DFT results

crystal  space group  case  functional  remark  result
Pd4In3Sn2Sb  #156  -  MS0  -  near-Fermi-level density of states (DOS, window half-width ≈ 0.2 eV) 0.328 states/eV per atom
BaCu2Ga  R-3m  -  vdW-DF-C09  -  near-Fermi-level density of states (DOS, window half-width ≈ 0.2 eV) 0.514 states/eV per atom; mean magnitude of the group velocity on the Fermi surface 5.666 10⁵ m/s
MgVF6  #148  -  DFT-r2SCAN  -  near-Fermi-level density of states (DOS, window half-width ≈ 0.2 eV) 0.671 states/eV per atom; spin polarisation near the Fermi level 100 %; largest on-site spin moment 0.997 Bohr magnetons
TaW4Cr4  #139  +2% biaxial strain in the (001) plane  r2SCAN+SOC  -  near-Fermi-level density of states (DOS, window half-width ≈ 0.2 eV) 0.491 states/eV per atom
Fe3Ni  #71  at 2 GPa  rMS-RPBEl  -  near-Fermi-level density of states (DOS, window half-width ≈ 0.2 eV) 0.818 states/eV per atom; mean magnitude of the group velocity on the Fermi surface 3.229 10⁵ m/s; spin polarisation near the Fermi level -58.77 %; largest on-site spin moment 2.701 Bohr magnetons
Pd4AgGa  #65  -  DFT-PBEsol  -  near-Fermi-level density of states (DOS, window half-width ≈ 0.2 eV) 0.394 states/eV per atom; Hill-averaged shear modulus G_H 44.30 GPa; Hill-averaged Young's modulus 122.7 GPa; Poisson's ratio (Hill) 0.385; longitudinal sound velocity v_l (polycrystalline) 4.569 km/s; polycrystalline transverse sound velocity 1.978 km/s
Sc2HfTiRu2Co2  P4mm  -  DFT (LDA)  -  near-Fermi-level density of states (DOS, window half-width ≈ 0.2 eV) 0.414 states/eV per atom; largest on-site spin moment 0.000 Bohr magnetons
Ag2Al  #59  -1.5% biaxial strain in the (001) plane, other dimensions held  DFT-r2SCAN  -  near-Fermi-level density of states (DOS, window half-width ≈ 0.2 eV) 0.292 states/eV per atom; energy relative to the unstrained structure 5.555 meV atom⁻¹; direction-averaged in-plane stress σ_ip (positive for tension) -3.811 GPa
Hf4N3  #166  -3% biaxial strain in the (0001) plane  DFT-r2SCAN  -  near-Fermi-level density of states (DOS, window half-width ≈ 0.2 eV) 0.372 states/eV per atom; energy relative to the unstrained structure 40.64 meV atom⁻¹; direction-averaged in-plane stress σ_ip (positive for tension) -16.81 GPa
MgTiFe4  #216  -  r2SCAN+rVV10  doubtful  near-Fermi-level density of states (DOS, window half-width ≈ 0.2 eV) 0.985 states/eV per atom; spin polarisation near the Fermi level -64.25 %; Hill-averaged shear modulus G_H 65.75 GPa; Hill-averaged Young's modulus 163.9 GPa; C11 168.1 GPa; C12 77.35 GPa
V2Ru3Ir3  #166  -  r2SCAN+SOC  -  near-Fermi-level density of states (DOS, window half-width ≈ 0.2 eV) 0.762 states/eV per atom
AuCuCoSn  #40  -  DFT-r2SCAN  -  near-Fermi-level density of states (DOS, window half-width ≈ 0.2 eV) 0.467 states/eV per atom; spin polarisation near the Fermi level -33.80 %; largest on-site spin moment 1.666 Bohr magnetons
Nb2AuC  #194  +3% biaxial strain in the (11-20) plane, other dimensions held  MS-B86bl  -  near-Fermi-level density of states (DOS, window half-width ≈ 0.2 eV) 0.556 states/eV per atom
Ag3SCl2  #71  -  vdW-DF-cx  -  near-Fermi-level density of states (DOS, window half-width ≈ 0.2 eV) 0.434 states/eV per atom
PtAg3Cu4  Pmm2  -0.75% biaxial strain in the (010) plane  DFT-r2SCAN  -  near-Fermi-level density of states (DOS, window half-width ≈ 0.2 eV) 0.233 states/eV per atom; energy relative to the unstrained structure 0.871 meV atom⁻¹; direction-averaged in-plane stress σ_ip (positive for tension) -1.275 GPa
Pd2Co3Pt2Ni  #119  -  DFT-r2SCAN  doubtful: the cells may differ in a second way, such as a distortion that only some of them made, so their differences needn't come from the stated change  near-Fermi-level density of states (DOS, window half-width ≈ 0.2 eV) 1.014 states/eV per atom